Simulation summary

| formula | case | method | net spin on all the C atoms [electrons] | net spin on all the N atoms [electrons] | net spin on all the Si atoms [electrons] |
|---|---|---|---|---|---|
| zinc-blende SiC | N-vacancy pair (N_{C}–v_{Si}), 3C polytype, charge -1, spin 1, about C3v symmetry | DD-PBE0 on HSE06 geometries | 1.89 | 0.00 | 0.10 |